DFT results

Na8GdGa5Ge6O24B2H8 (P-4, #81) by PBE0 => E_f -1.64 eV/atom
Al2Pt5 (Ibam, #72) by r²SCAN => E_f -0.71 eV/atom